Simulation summary

Zr substituting for Ca in Ca2CuO3 [Immm] (1 in 10) was studied in HISS, where its DOS within ~0.4 eV of E$_{F}$ equals 0.151 states/eV per atom. the (110) CuGaOS surface [P2$_{1}$/c, No. 14] (d$_{slab}$ = 8.9 Å) was studied in HSEsol, where its theoretical direct gap E$_{g}$,dir equals 2.322 eV. A 2D slab of SnZrO$_{3}$ [R$\bar{3}$, No. 148] (number of layers: 3) was studied in r²SCAN, where its CBM effective mass equals 1.19 m_0. Within rVV10, ZrMo$_{3}$S$_{8}$ [Imm2, No. 44] is found to have a DOS within ~0.4 eV of E$_{F}$ of 0.319 states/eV per atom.